HgCd2SSe2 (P3m1) | r2SCAN+D3(BJ)+SOC | energy of formation -0.61 eV per atom
InGa3P3Sb (R3m, #160) | PBEsol | energy of formation -0.23 eV per atom